Computed values

[DFT-PBE] Pb2Sn2Se3S (I4/mmm), under 0.5 GPa pressure: V/N = 28.0 Å^3/atom
[DFT-PBEsol] In2AuSb3 (Cm), P1 order: V/N = 32.5 Å^3/atom
[DFT-r2SCAN] Ga2In2AsSb3 (Pm), (100) plane strained biaxially by -3%: V/N = 29.0 Å^3/atom
[DFT-PBEsol] BaEuTi2O6 (P4/mmm): V/N = 12.1 Å^3/atom
[PET-OMAD-S (machine-learned potential)] Cd2SSe (P-4m2), (001) plane strained biaxially by -2.4%: V/N = 26.0 Å^3/atom
[DFT-PBEsol] CaMgTe2 (P3m1), (0001) plane strained biaxially by +2.4%: V/N = 38.6 Å^3/atom
[MACE-MPA-0 (machine-learned potential)] PdPTe (Cm), uniaxially strained by -1% along [100] (remark: doubtful: it relaxed to a cell whose proportions differ from the given one's by over 8%): V/N = 19.9 Å^3/atom
[DFT-PBEsol] Ru2CSi (P21): V/N = 11.9 Å^3/atom